Computed values

- AlLa in Pm-3m, #221, at the lattice parameters of MgLa: r²SCAN electron-phonon coupling constant λ 0.235, electron MFP at 300 K 12.23 nm